Within PBE+D3(BJ), Cl_Te (next to 3 Mn) in MnBi2Te4 (manganese bismuth telluride) in R-3m, #166 (1/16 substitution) is found to have an a-axis length of 4.254 Å, a c-axis lattice parameter of 40.45 Å, a doped-site bond distance d_avg, averaged over the 3 nearest neighbours of 2.754 Å and a relative variation of the volume per atom of -0.933 %. Within GGA-PBEsol, BaSrO2 (barium strontium oxide) in P4/mmm, #123 is found to have an a-axis length of 3.790 Å, a c-axis lattice parameter of 5.354 Å, a volumetric mass density of 5.547 g/cm³, an average distance from each atom to its closest neighbor of 2.677 Å and a separation of the closest pair of atoms of 2.677 Å.